Calculated properties

With r²SCAN, we obtain for Ba$_{2}$PdPt$_{4}$Sb$_{3}$ (P$\bar{4}$m2) an average interband dielectric loss factor ε″ over the 800–2500 nm band of 21. With r²SCAN, we obtain for TlAl(BO$_{3}$)$_{2}$ (R$\bar{3}$) an electron effective mass in the ab plane of 0.69 mₑ and an electron mass parallel to the c-axis of 1.5 mₑ.